HfRb2I4Br2 in I4/mmm, tetragonal by r2SCAN+rVV10 → Rb 4p orbital occupancy per atom 6.0, DOS-weighted average of E − E_VBM over occupied Rb 4p states -10.21 eV, Hf 5d orbital occupancy per atom 2.6, I 5p orbital occupancy per atom 5.4, DOS-weighted average of E − E_VBM over occupied I 5p states -1.48 eV, Br 4p orbital occupancy per atom 5.4
C12H14CdCl2N2 in P21/c by HSE → computed band-gap energy 4.73 eV
MoAlBa2O6 in C2/m, monoclinic by r2SCAN+U → E(VB) − E(VB−1) in the spin channel of the valence-band maximum 0.00 eV
SnGa3Ni4Ca2 in P-4m2, tetragonal by r²SCAN → ε2^inter(0.5 eV) 87, ε2^inter(0.75 eV) 56, ε2^inter(1 eV) 33, ε2^inter(1.25 eV) 24, ε2^inter(1.5 eV) 20, ε2^inter(2 eV) 12
KAc2(IO6)(O2) in P2/m by r²SCAN → K 3p orbital occupancy per atom 6.0, DOS-weighted average of E − E_VBM over occupied K 3p states -12.29 eV, Ac 6d orbital occupancy per atom 1.0, DOS-weighted average of E − E_VBM over occupied Ac 6d states -3.12 eV, Ac 5f orbital occupancy per atom 0.4, DOS-weighted average of E − E_VBM over occupied Ac 5f states -2.66 eV
Fe7Mn2Y3 in R-3m, rhombohedral by r²SCAN → Y-4d N(EF) per eV per Y atom 0.28, Mn-3d N(EF) per eV per Mn atom 0.22, Fe-3d N(EF) per eV per Fe atom 0.33
PuNpS3 in Pnma, orthorhombic by r²SCAN → mean atoms-in-molecules (AIM) charge on Np 1.88 e, mean atoms-in-molecules (AIM) charge on Pu 1.78 e, mean atoms-in-molecules (AIM) charge on S -1.22 e
V3AuAg2S6 in P-62m, hexagonal by r²SCAN → Ag 4d orbital occupancy per atom 9.8, centroid of the occupied Ag 4d PDOS (EF = 0) -4.67 eV, Au 5d orbital occupancy per atom 9.6, centroid of the occupied Au 5d PDOS (EF = 0) -4.44 eV, V 3d orbital occupancy per atom 3.9, centroid of the occupied V 3d PDOS (EF = 0) -2.44 eV